4H-SiC, substitutional Er on the Si site, 4H polytype, quasi-cubic (k) Si site, charge -1, no free-carrier scattering, 1e20 defects/cm³ by PBEsol (partly with r2SCAN force constants) + T-matrix and Boltzmann transport (remark: the same calculation in r2SCAN missed its lab check on dopants that give free carriers; from a small supercell, whose images affect the defect strongly) => mean inverse phonon lifetime at 2 THz from the defect mass difference alone 3.2 ns⁻¹, mean inverse phonon lifetime at 3 THz from the defect mass difference alone 36 ns⁻¹, mean inverse phonon lifetime at 4 THz from the defect mass difference alone 500 ns⁻¹, mean inverse phonon lifetime at 6 THz from the defect mass difference alone 120 ns⁻¹, mean inverse phonon lifetime at 8 THz from the defect mass difference alone 60 ns⁻¹, mean inverse phonon lifetime at 12 THz from the defect mass difference alone 67 ns⁻¹